Simulation summary

ZrCp2Me2 adsorbed on α-cristobalite SiO2(101) with 4.9 single silanols per nm², associative (non-dissociative) adsorption at 0.61 nm⁻² by r2SCAN+rVV10 => closest nonbonded contact between adsorbate C and surface H 2.40 Å, largest Δr(Zr–C) upon adsorption 0.013 Å
Ta(NMe2)5 adsorbed on β-Si3N4(0001) with 6.0 NH2 and 6.0 NH per nm², associative (non-dissociative) adsorption at 0.67 nm⁻² by r2SCAN+rVV10 => closest nonbonded contact between adsorbate C and surface H 2.50 Å, largest Δr(Ta–N) upon adsorption 0.013 Å
C2H4 on AlN(0001), top Al atoms three-quarters NH2-terminated and one-quarter NH3-terminated, associative (non-dissociative) adsorption at 1.00 nm⁻² by r2SCAN+rVV10 (remark: the slab has an unscreened polarization field) => closest nonbonded contact between adsorbate C and surface H 2.67 Å, largest Δr(C–H) upon adsorption 0.002 Å, largest change in C-C bond length on adsorption 0.001 Å
CH4 on GaN(0001), top Ga atoms three-quarters NH2-terminated and one-quarter NH3-terminated, associative (non-dissociative) adsorption at 0.95 nm⁻² by r2SCAN+rVV10 (remark: the slab has an unscreened polarization field) => closest nonbonded contact between adsorbate C and surface H 2.82 Å, largest Δr(C–H) upon adsorption 0.002 Å
CO adsorbate on hydroxylated rutile SnO2(110) with surface densities of 4.7 nm⁻² terminal OH and 4.7 nm⁻² bridging OH, associative (non-dissociative) adsorption at 0.78 nm⁻² by r2SCAN+rVV10 => closest nonbonded contact between adsorbate C and surface H 2.18 Å, largest Δr(C–O) upon adsorption -0.001 Å
EtCpH adsorbed on hydroxylated α-Al2O3(0001), with 15.3 bridging OH per nm², associative (non-dissociative) adsorption at 0.73 nm⁻² by r2SCAN+rVV10 => closest nonbonded contact between adsorbate C and surface H 2.36 Å
CH4 on am-InGaZnO4 with a surface OH concentration of 6.9×10¹⁴ cm⁻², associative (non-dissociative) adsorption at 0.86 nm⁻² by r2SCAN+rVV10 (remark: one small patch, and a learned potential made the glass; the surface is metastable, as it has a lower form) => closest nonbonded contact between adsorbate C and surface H 2.35 Å, largest Δr(C–H) upon adsorption 0.004 Å
3-hexyne adsorbed on TiN(111), with a full layer of NH in the places of the next N, associative (non-dissociative) adsorption at 0.68 nm⁻² by r2SCAN+rVV10 (remark: an idealized termination) => closest nonbonded contact between adsorbate C and surface H 2.50 Å
CH4 on the hydroxylated (001) facet of anatase-phase TiO2 carrying 4.7 terminal OH groups per nm², associative (non-dissociative) adsorption at 0.78 nm⁻² by r2SCAN+rVV10 (remark: the real surface's reconstruction is left out) => closest nonbonded contact between adsorbate C and surface H 2.32 Å, largest Δr(C–H) upon adsorption 0.003 Å
pyridine adsorbed on Si(110), with one H on each top Si atom, associative (non-dissociative) adsorption at 0.80 nm⁻² by r2SCAN+rVV10 => closest nonbonded contact between adsorbate C and surface H 2.76 Å
CH4 adsorbed on θ-TaN(0001), with a full layer of NH in the places of the next N, coverage 1.12 per nm², intact by r2SCAN+rVV10 (remark: an idealized termination) => closest nonbonded contact between adsorbate C and surface H 2.83 Å, largest Δr(C–H) upon adsorption 0.002 Å
CF2/H:4H-SiC(0001), with each top-layer Si bonded to a single H, associative (non-dissociative) adsorption at 1.02 nm⁻² by r2SCAN+rVV10 (remark: at best metastable, as a reacted form is lower in r2SCAN+rVV10) => closest nonbonded contact between adsorbate C and surface H 2.89 Å, largest Δr(C–F) upon adsorption 0.001 Å